Computed values

Task: estimate the r2SCAN on r2SCAN+rVV10 geometries result for a surface O atom (bonded to 3 Hf, and to Hf of the adsorbate; 1.2 Å below the adsorbate-free surface's top heavy atom) beside the adsorbed product of the step O-Hf(C5H5)(NMe2)2* + O3 → O-Hf(NMe2)2(C5H5O3)* (earlier: HfCp(NMe2)3 binds at O-H and loses NMe2 as HNMe2) on hydroxylated monoclinic HfO₂ (1̄11) facet with 2.3 terminal OH and 2.3 μ-OH groups per nm² (surface concentration Γ = 0.76 nm⁻²) (remark: the product may have lower forms).
Answer: initial-state Bader charge of O (no core hole) -1.36 e and atoms-in-molecules (AIM) charge on O with the core vacancy present and its charge counted -0.83 e

Task: estimate the DFT (r2SCAN) result for carbon replacing oxygen (CO) in MgO (magnesium monoxide) (charge -2, atom: O with 6 Mg at 2.02 to 2.19 Å, 3.1 Å from the defect).
Answer: ground-state partial charge on oxygen from Bader analysis -1.68 e and shift in the QTAIM atomic charge of O from its value in the defect-free crystal -0.01 e